According to DFT (r2SCAN), Au6Cs4S5 (P31m, #157) (+1.5% strain along the [0001] axis, no transverse cell relaxation) has a theoretical smallest direct gap of 2.612 eV.
At the SevenNet-l3i5 (machine-learned potential) level, ordered Zr0.25Ti0.75Se2 (P-4m2, #115) (remark: without LO-TO splitting) shows a highest zone-center phonon frequency of 250 cm⁻¹.
At the DFT (LDA) level, ordered MoS0.8Se1.2 (P-3m1, #164) shows a density of states within about 0.4 eV of the Fermi level of 0.430 states/eV per atom.
According to DFT-PBE, a sheet of Hf4Se3S3Te2 (remark: doubtful) has a work function of 5.08 eV.